DFT results

r²SCAN+rVV10 gives the ligand transfer F* + HBr → Br* + HF, which hands Br to a top In atom (originally bonded to 6 F) on (011̄2) facet of InF₃ (1.17 nm^2 surface supercell) a q_Bader(F, reacting atom) at the TS of -0.75 e, a q_Bader(H, reacting atom) at the TS of 0.29 e and a q_Bader(Br, reacting atom) at the TS of -0.21 e.